Simulation summary

Fr2NaTbI6 in #225 | r2SCAN+rVV10 shifted to the HSE06 gap (remark: 4f levels left out) | refractive index at long wavelengths 1.92 | electronic permittivity 3.67 | refractive index at 589 nm 1.98 | Abbe number 20 | onset of direct absorption at 1 per μm 4.36 eV | calculated onset above band gap 0.18 eV